DFT results

PdSnSe3 (C2/m), at 600 K | r2SCAN+rVV10 | lattice thermal conductivity within one 100 nm grain (a): 0.41 W/(m K) | lattice thermal conductivity within one 100 nm grain (b): 5.1 W/(m K) | lattice thermal conductivity within one 100 nm grain (c): 0.35 W/(m K)
tetragonal GaAsO4 (I4_1md, No. 109), for T = 600 K | r²SCAN | lattice thermal conductivity within one 100 nm grain (a): 4.6 W/(m K) | lattice thermal conductivity within one 100 nm grain (b): 4.6 W/(m K) | lattice thermal conductivity within one 100 nm grain (c): 7.0 W/(m K)